Relaxed structures from a DFT study of Mg on Hf's site next to Ta on Hf's site in HfO2 (P21/c)

They can include metastable forms and reference structures, such as a clean host or a free molecule. Learned potentials proposed many of the starting structures, and made any amorphous part.

A periodic cell (Hf46MgO96Ta, charge -1), relaxed in r2SCAN:
144
Lattice="-4.2421 10.3633 -5.2226 4.2421 10.3633 5.2226 11.0983 -5.1817 -5.2226" pbc="T T T"
Hf 7.733 7.517 -8.879
O 6.081 6.51 -8.026
O 6.65 3.926 -7.756
O 6.662 9.13 -7.717
O 8.478 1.746 -7.008
O 3.364 6.92 -7.013
O 8.451 6.924 -7.019
Hf 5.132 2.852 -6.749
Hf 5.144 7.932 -6.735
Hf -0.022 7.988 -6.744
Hf 7.309 0.218 -6.314
Mg 7.355 5.343 -6.279
Hf 2.199 5.405 -6.307
Hf 2.221 10.577 -6.308
Hf 7.307 10.582 -6.309
O 9.032 -0.861 -6.036
O 3.912 4.326 -6.042
O -1.192 9.494 -6.034
O 3.933 9.49 -6.031
O 9.043 9.531 -6.045
O 9.102 4.335 -5.948
O 10.857 -3.859 -5.362
O 5.736 1.318 -5.341
O 10.86 1.353 -5.332
O 0.617 6.518 -5.334
O 5.761 6.522 -5.291
O 10.825 6.48 -5.317
O 0.633 11.7 -5.34
O 5.735 11.703 -5.334
O 10.842 11.707 -5.329
O 6.211 3.807 -5.099
O 1.12 9.028 -5.101
O 6.25 9.036 -5.108
O 8.058 0.888 -4.421
O 2.936 6.047 -4.411
O -2.171 11.225 -4.426
O 2.941 11.23 -4.411
O 8.046 11.224 -4.402
O 8.156 6.024 -4.298
Ta 9.705 4.946 -4.161
Hf 4.701 4.98 -4.168
Hf 9.769 -0.225 -4.125
Hf -0.456 10.146 -4.133
Hf 4.662 10.135 -4.141
Hf 9.774 10.145 -4.136
Hf 9.787 15.346 -4.109
Hf 6.846 2.371 -3.726
Hf 11.992 2.375 -3.694
Hf 1.763 7.546 -3.694
Hf 6.875 7.536 -3.72
Hf 11.978 7.548 -3.707
Hf 1.753 12.742 -3.696
Hf 6.886 12.739 -3.687
Hf 11.967 12.773 -3.683
O 8.575 -1.698 -3.416
O 3.494 3.462 -3.427
O 8.619 3.492 -3.448
O -1.628 8.646 -3.405
O 3.482 8.637 -3.415
O 8.604 8.626 -3.438
O -1.633 13.816 -3.429
O 3.485 13.817 -3.429
O 8.578 13.837 -3.424
O 10.4 6.389 -2.771
O 5.308 1.261 -2.735
O 10.408 1.272 -2.725
O 0.191 6.43 -2.721
O 5.303 6.435 -2.709
O 0.19 11.614 -2.721
O 5.302 11.616 -2.724
O 10.42 11.608 -2.72
O 5.3 16.803 -2.729
O 5.785 -1.249 -2.493
O 0.679 3.922 -2.494
O 5.811 3.93 -2.499
O 10.868 3.947 -2.529
O 0.684 9.103 -2.478
O 5.805 9.1 -2.509
O 10.906 9.092 -2.495
O 0.679 14.287 -2.502
O 5.788 14.293 -2.499
O 2.511 1.727 -1.809
O 7.622 1.74 -1.813
O 12.709 1.754 -1.788
O 2.501 6.906 -1.79
O 7.597 6.925 -1.783
O 12.706 6.916 -1.8
O 2.499 12.089 -1.8
O 7.622 12.098 -1.796
O 2.493 17.267 -1.798
Hf -0.89 2.807 -1.519
Hf 4.226 2.818 -1.532
Hf 9.343 2.803 -1.51
Hf -0.899 8.003 -1.507
Hf 4.229 7.988 -1.524
Hf 9.324 7.989 -1.529
Hf -0.965 13.132 -1.534
Hf 4.221 13.175 -1.525
Hf 1.328 0.223 -1.095
Hf 1.321 5.393 -1.08
Hf 6.435 5.402 -1.085
Hf 11.554 5.397 -1.088
Hf 1.322 10.584 -1.083
Hf 6.448 10.59 -1.1
Hf 1.308 15.755 -1.081
O 3.049 4.318 -0.808
O 8.163 4.32 -0.821
O 13.269 4.323 -0.816
O 3.045 9.497 -0.81
O 8.166 9.499 -0.819
O 3.04 14.681 -0.813
O 4.864 6.518 -0.103
O 9.971 6.516 -0.132
O 4.873 11.701 -0.121
O 0.234 3.845 0.119
O 5.36 3.849 0.111
O 10.472 3.843 0.105
O 5.361 9.028 0.106
O 10.472 9.027 0.114
O 0.238 14.196 0.117
O 5.352 14.214 0.113
O 0.251 19.398 0.094
O 0.245 9.059 0.163
O 2.061 6.042 0.824
O 7.176 6.04 0.818
O 12.269 6.042 0.809
O 2.075 11.241 0.804
O 7.177 11.223 0.809
O 2.051 16.411 0.822
Hf 3.785 4.955 1.101
Hf 8.903 4.967 1.085
Hf 8.901 10.144 1.086
Hf 3.795 10.15 1.081
Hf 3.771 15.332 1.091
Hf 5.999 7.552 1.527
Hf 11.128 7.561 1.529
Hf 6.016 12.748 1.518
O 2.614 8.644 1.8
O 7.723 8.632 1.795
O 2.607 13.815 1.8
O 4.421 6.439 2.506
O 4.436 11.624 2.487
O 4.926 9.11 2.715
Hf 3.35 8.001 3.706

A periodic cell (Hf46MgO96Ta, charge -2, net moment 1 μB), relaxed in r2SCAN:
144
Lattice="-4.2421 10.3633 -5.2226 4.2421 10.3633 5.2226 11.0983 -5.1817 -5.2226" pbc="T T T"
Hf 7.745 7.56 -8.921
O 6.177 6.436 -7.94
O 6.668 3.925 -7.722
O 6.681 9.106 -7.719
O 8.469 1.714 -7.024
O 3.379 6.911 -7.017
O 8.491 6.914 -7.029
Hf 5.099 2.811 -6.744
Hf -0.022 7.989 -6.737
Hf 5.103 7.989 -6.738
Hf 7.26 0.158 -6.319
Hf 2.202 5.41 -6.312
Hf 7.314 5.403 -6.313
Hf 2.199 10.577 -6.31
Hf 7.316 10.578 -6.303
O 9.058 9.528 -6.067
O 9.046 -0.854 -6.041
O 3.93 4.336 -6.036
O 9.032 4.324 -6.041
O -1.197 9.502 -6.026
O 3.926 9.491 -6.027
O 10.86 -3.839 -5.334
O 10.858 1.342 -5.334
O 5.74 1.356 -5.334
O 0.623 6.517 -5.328
O 5.76 6.525 -5.313
O 10.848 6.521 -5.343
O 0.628 11.689 -5.338
O 5.732 11.695 -5.339
O 10.857 11.709 -5.332
O 6.239 3.857 -5.109
O 1.112 9.027 -5.092
O 6.265 9.022 -5.111
O 8.074 0.89 -4.414
O 2.929 6.048 -4.403
O 8.053 6.067 -4.43
O -2.179 11.224 -4.404
O 2.946 11.217 -4.41
O 8.047 11.246 -4.413
Hf 9.763 -0.213 -4.138
Hf 4.668 4.974 -4.129
Hf 9.778 4.976 -4.12
Hf -0.457 10.142 -4.123
Hf 4.685 10.119 -4.129
Hf 9.745 10.092 -4.102
Hf 9.761 15.331 -4.143
Hf 6.878 2.364 -3.709
Hf 11.987 2.379 -3.693
Ta 6.895 7.526 -3.65
Hf 1.756 7.555 -3.685
Hf 11.942 7.572 -3.666
Hf 1.782 12.734 -3.704
Hf 6.871 12.737 -3.702
Hf 11.97 12.718 -3.692
O 8.539 8.634 -3.516
O 8.619 -1.728 -3.414
O 3.49 3.452 -3.43
O 8.593 3.467 -3.419
O -1.637 8.627 -3.427
O 3.466 8.648 -3.409
O -1.621 13.808 -3.438
O 3.498 13.818 -3.438
O 8.594 13.829 -3.423
O 5.313 1.25 -2.726
O 10.417 1.253 -2.722
O 0.18 6.431 -2.722
O 5.213 6.436 -2.704
O 10.44 6.396 -2.735
O 0.197 11.621 -2.727
O 5.311 11.613 -2.734
O 10.39 11.62 -2.72
O 5.296 16.81 -2.707
O 5.787 -1.271 -2.465
O 0.69 3.928 -2.501
O 5.796 3.927 -2.503
O 10.91 3.909 -2.488
O 0.665 9.107 -2.486
O 5.806 9.098 -2.499
O 10.93 9.111 -2.527
O 0.689 14.29 -2.506
O 5.8 14.304 -2.501
O 7.509 6.935 -1.855
O 2.5 1.731 -1.792
O 7.615 1.726 -1.796
O 12.726 1.736 -1.798
O 2.481 6.924 -1.782
O 12.741 6.911 -1.793
O 2.506 12.093 -1.802
O 7.605 12.12 -1.791
O 2.494 17.269 -1.795
Mg 9.266 7.937 -1.605
Hf -0.893 2.814 -1.528
Hf 4.232 2.801 -1.531
Hf 9.338 2.814 -1.52
Hf -0.916 7.98 -1.52
Hf 4.232 7.992 -1.524
Hf -0.886 13.178 -1.524
Hf 4.24 13.166 -1.533
Hf 1.324 0.218 -1.085
Hf 1.325 5.4 -1.085
Hf 6.433 5.416 -1.107
Hf 11.512 5.444 -1.086
Hf 6.51 10.545 -1.077
Hf 1.324 10.589 -1.077
Hf 1.314 15.76 -1.081
O 3.055 4.323 -0.823
O 8.168 4.341 -0.831
O 13.267 4.326 -0.812
O 3.042 9.505 -0.81
O 8.195 9.518 -0.806
O 3.054 14.679 -0.818
O 4.854 6.515 -0.101
O 9.996 6.522 -0.08
O 4.871 11.699 -0.112
O 5.355 3.833 0.109
O 10.469 3.843 0.111
O 0.252 3.85 0.112
O 0.24 9.034 0.122
O 5.356 9.026 0.115
O 0.251 14.206 0.097
O 5.366 14.209 0.109
O 0.246 19.398 0.116
O 10.57 9.109 0.206
O 2.061 6.036 0.822
O 7.169 6.048 0.804
O 12.313 6.071 0.81
O 2.058 11.234 0.815
O 7.181 11.227 0.827
O 2.066 16.404 0.812
Hf 8.912 10.105 1.048
Hf 3.794 4.963 1.085
Hf 8.918 5.006 1.068
Hf 3.781 10.16 1.079
Hf 3.784 15.317 1.085
Hf 6.001 7.555 1.525
Hf 11.103 7.575 1.499
Hf 6.007 12.73 1.514
O 2.618 8.634 1.795
O 7.719 8.631 1.816
O 2.619 13.811 1.797
O 4.428 6.435 2.502
O 4.437 11.62 2.5
O 4.922 9.111 2.728
Hf 3.343 8 3.709

A periodic cell (Hf46MgO96Ta, charge -3, net moment 2 μB), relaxed in r2SCAN:
144
Lattice="-4.2421 10.3633 -5.2226 4.2421 10.3633 5.2226 11.0983 -5.1817 -5.2226" pbc="T T T"
Hf 7.759 7.525 -8.896
O 6.123 6.461 -7.949
O 6.681 3.876 -7.773
O 6.673 9.107 -7.72
O 8.481 1.702 -7.03
O 3.352 6.907 -7.011
O 8.491 6.949 -7.038
Hf 5.124 2.847 -6.743
Hf -0.013 7.99 -6.75
Hf 5.12 7.966 -6.734
Hf 7.308 0.216 -6.315
Hf 2.19 5.398 -6.29
Ta 7.266 5.421 -6.283
Hf 2.208 10.587 -6.318
Hf 7.312 10.593 -6.32
O 8.97 4.319 -6.128
O -1.18 9.507 -6.054
O 9.031 -0.882 -6.03
O 3.879 4.298 -6.006
O 3.925 9.501 -6.037
O 9.041 9.518 -6.031
O 10.865 -3.856 -5.333
O 5.745 1.327 -5.35
O 10.825 1.338 -5.327
O 0.607 6.52 -5.331
O 5.591 6.521 -5.287
O 10.88 6.562 -5.346
O 0.632 11.698 -5.338
O 5.745 11.707 -5.339
O 10.853 11.712 -5.336
O 6.223 3.831 -5.107
O 1.122 9.023 -5.116
O 6.242 9.037 -5.113
O 7.968 6.075 -4.463
O 8.046 0.84 -4.409
O 2.898 6.02 -4.379
O -2.154 11.224 -4.43
O 2.935 11.225 -4.407
O 8.053 11.245 -4.412
Mg 9.672 5.035 -4.248
Hf 9.781 -0.228 -4.128
Hf 4.668 4.969 -4.136
Hf -0.451 10.135 -4.134
Hf 4.664 10.144 -4.144
Hf 9.77 10.143 -4.129
Hf 9.787 15.325 -4.125
Hf 6.945 2.408 -3.695
Hf 11.934 2.436 -3.709
Hf 1.742 7.55 -3.685
Hf 6.879 7.528 -3.726
Hf 11.946 7.512 -3.697
Hf 1.751 12.732 -3.689
Hf 6.872 12.742 -3.696
Hf 11.985 12.743 -3.697
O -1.603 8.6 -3.465
O 8.593 -1.729 -3.418
O 3.478 3.447 -3.413
O 8.626 3.445 -3.414
O 3.48 8.631 -3.431
O 8.598 8.645 -3.42
O -1.624 13.823 -3.442
O 3.475 13.815 -3.418
O 8.573 13.849 -3.407
O 10.416 1.24 -2.724
O 5.307 1.261 -2.724
O 0.192 6.418 -2.718
O 5.289 6.438 -2.698
O 10.433 6.436 -2.689
O 0.188 11.614 -2.734
O 5.3 11.631 -2.73
O 10.406 11.609 -2.728
O 5.291 16.802 -2.718
O 5.799 -1.251 -2.502
O 0.682 3.915 -2.487
O 5.794 3.932 -2.491
O 0.682 9.111 -2.511
O 5.778 9.132 -2.495
O 10.915 9.103 -2.495
O 0.684 14.291 -2.497
O 5.778 14.292 -2.479
O 11.009 3.843 -2.398
O 2.503 1.73 -1.795
O 7.619 1.726 -1.788
O 12.752 1.708 -1.808
O 2.494 6.923 -1.788
O 7.604 6.913 -1.796
O 12.756 6.876 -1.803
O 2.493 12.085 -1.796
O 7.621 12.095 -1.8
O 2.498 17.278 -1.793
Hf 9.347 2.853 -1.566
Hf -0.895 2.801 -1.522
Hf 4.228 2.811 -1.526
Hf 4.223 8.002 -1.528
Hf 9.355 7.953 -1.541
Hf -0.933 8.056 -1.485
Hf -0.906 13.158 -1.514
Hf 4.207 13.161 -1.518
Hf 1.328 0.213 -1.091
Hf 1.306 5.416 -1.075
Hf 6.435 5.406 -1.087
Hf 11.537 5.382 -1.111
Hf 1.274 10.566 -1.053
Hf 6.461 10.584 -1.095
Hf 1.315 15.756 -1.081
O 3.048 4.334 -0.822
O 8.151 4.325 -0.795
O 13.294 4.315 -0.799
O 3.055 9.512 -0.816
O 8.172 9.498 -0.816
O 3.046 14.683 -0.816
O 4.865 6.528 -0.106
O 9.969 6.505 -0.095
O 4.879 11.695 -0.117
O 0.249 3.842 0.118
O 5.352 3.849 0.116
O 10.459 3.863 0.147
O 0.271 9.031 0.088
O 5.37 9.028 0.111
O 10.477 9.01 0.111
O 0.249 14.233 0.129
O 5.339 14.202 0.128
O 0.27 19.397 0.094
O 7.17 6.046 0.82
O 12.296 6.048 0.809
O 2.051 6.063 0.811
O 2.084 11.231 0.815
O 7.184 11.223 0.818
O 2.059 16.391 0.812
Hf 3.766 4.975 1.086
Hf 8.898 4.962 1.099
Hf 3.787 10.143 1.078
Hf 8.924 10.156 1.078
Hf 3.772 15.318 1.106
Hf 11.129 7.542 1.526
Hf 6.004 7.56 1.525
Hf 6.008 12.738 1.528
O 2.625 8.633 1.79
O 7.735 8.636 1.792
O 2.606 13.807 1.805
O 4.437 6.436 2.498
O 4.442 11.611 2.496
O 4.933 9.106 2.715
Hf 3.342 7.99 3.691
